OsHf (space group #166), substitutional Zr impurity at the Hf site, (111)-oriented, in-plane biaxial strain of +2%, 1 of 16 sites doped by PBE => DOS within ~0.4 eV of EF 0.167 states/eV per atom